DFT results

At the r2SCAN meta-GGA level, an In atom (bonded to 5 O; 3.88 Å from the defect) at interstitial H (charge -1; as H on metal; nearest metals Zn at 1.8 Å, In at 1.9 Å, Ga at 2.6 Å, Ga at 3.0 Å and In at 3.0 Å) in amorphous In-Ga-Zn oxide (In:Ga:Zn = 3:2:1) (remark: not checked against measurements; a learned potential made the glass; usually not the lowest form at this charge; without the cell's charged background, about 0.2 eV higher per unit of positive charge; with the core hole its sign may differ) shows an initial-state In 1s core-level binding energy shift relative to the In average in the defect-free film of -0.14 eV and an initial-state In 1s core-level binding energy shift relative to the same atom in the defect-free structure of -0.09 eV.